First-principles data

Zr3Ti3Ge2Si (10-10) surface (space group No. 189), 18.2 Å slab by optPBE-vdW => electronic DOS in a window of about ±0.2 eV centered on the Fermi energy 0.815 states/eV per atom
W (space group Pm-3n), Ag substituting for W (14-fold site), 6.25% Ag by hybrid DFT (HSE06) => electronic DOS in a window of about ±0.4 eV centered on the Fermi energy 0.370 states/eV per atom
Co2Ga3 (space group No. 164), Hg dopant on a Ga site (HgGa) (11-fold site), 5.56% Hg-doped by HSE12s => electronic DOS in a window of about ±0.4 eV centered on the Fermi energy 0.471 states/eV per atom
VRuCoGa (space group F-43m) by DFT (PBEsol) => enthalpy of formation -0.34 eV/atom
Sr2LaRh (space group No. 8), neutral interstitial La (La_i), relative to the pure elements, supercell of 36 atoms by PET-OMAD-S (machine-learned potential) => E_f 0.38 eV
Zr6CO2 (10-10) surface (space group No. 162), 9.7 Å slab by DFT (r2SCAN) => electronic DOS in a window of about ±0.2 eV centered on the Fermi energy 0.794 states/eV per atom
Na2LiTaS4 (space group No. 111), neutral Ta on the Li site (TaLi), simulation box of 32 atoms by DD-r2SCANH (remark: doubtful) => theoretical largest Eg near the Fermi energy 3.607 eV
NiSe (space group P63/m), (0001) surface, 5.6 Å film by DFT (r2SCAN) => work function 5.13 eV
ditantalum pentoxide (space group No. 63), neutral vacancy on the Ta sublattice (VTa), simulation box of 42 atoms by r2SCAN+D3(BJ)-ATM => total spin moment ms of the cell 1 μ_B, maximum spin magnetic moment on a single atom 0.509 μ_B
Cu2ZnSiS4 (space group Pmn21), Ge substituting for Zn, 1 in 4 by DFT (r2SCAN) => theoretical largest Eg near the Fermi energy 1.767 eV, theoretical HOMO-LUMO energy gap ΔEHL 1.767 eV [experiment: undoped Cu2ZnSiS4 (orthorhombic, wurtzite-derived, Pmn21): band gap 3.04 eV]
Ru4Rh5 (space group I4/mmm) by AM05 => electronic DOS in a window of about ±0.4 eV centered on the Fermi energy 1.024 states/eV per atom
Ti2Co2Ni2GaAl (space group No. 115), neutral Co on the Ga site (CoGa), relative to the pure elements, supercell of 32 atoms by PET-OMat-S (machine-learned potential) => E_f 1.39 eV
HfSn4SSe9, P dopant on a Se site (PSe) (site 2 of 9) in a sheet, 1 of 18 replaced by SevenNet-0 (machine-learned potential) => substitutional energy 1.15 eV
MnFeCoNi (space group P3m1), (11-20) surface, 4.9 Å film by DFT (r2SCAN) => net magnetic moment μ 2.41 μB/atom
KAuSe (010) surface (space group No. 63), 16.3 Å slab by optB86b-vdW (remark: doubtful: it includes the strain energy of another functional's geometry) => E_surf 0.32 J m-2
europium dicarbide (space group No. 139) by DFT (PBEsol) => electronic DOS in a window of about ±0.2 eV centered on the Fermi energy 2.183 states/eV per atom, avg. Fermi velocity vF 0.706 10⁵ m/s, spin polarisation in the vicinity of the Fermi level 94.29 %, maximum spin magnetic moment on a single atom 6.489 μ_B
Nb4Ni3PtSi8 (space group No. 121) by PET-OMat-S (machine-learned potential) => modulus of rigidity (Hill average) 79.50 GPa, Hill Young's modulus EH 205.1 GPa, maximum zone-centre vibrational frequency of the computational cell 386.6 cm^-1, mixing enthalpy with respect to P4/nmm NbNiSi2 and P4/nmm NbPtSi2 -6.304 meV atom⁻¹, Poisson's ratio (Voigt–Reuss–Hill average) 0.290, vL (polycrystal) 6.204 km/s
LaCsSTe (space group R3m) by SG4 => atomic volume 36.1 Å³/atom
3R-gallium monoselenide, W dopant on a Se site (WSe) (site 1 of 2), 1 of 14 replaced by rVV10 => theoretical HOMO-LUMO energy gap ΔEHL 0.000 eV
Sc4ZrN4 (space group No. 87) by hybrid DFT (HSE06) => electronic DOS in a window of about ±0.4 eV centered on the Fermi energy 0.280 states/eV per atom
GeSbTe3, S dopant on a Te site (STe) (next to 1 Ge and 2 Sb) in a sheet, 16.7% S-doped by HISS => electronic DOS in a window of about ±0.4 eV centered on the Fermi energy 0.343 states/eV per atom
BaCoF6 (space group R-3m), (11-20) surface, 7.3 Å film by r2SCAN+rVV10 => E_surf 0.35 J m-2
ZrNb5N6 (space group No. 187), neutral vacancy on the Nb sublattice (VNb) (site 3 of 3), relative to the pure elements, supercell of 48 atoms by DFT (PBEsol) => E_f 2.66 eV
W3SnS7Se (space group No. 156), neutral F interstitial (F_i), relative to the pure elements, supercell of 36 atoms by hybrid DFT (HSE06) (remark: doubtful: it includes the strain energy of another functional's geometry) => E_f 1.63 eV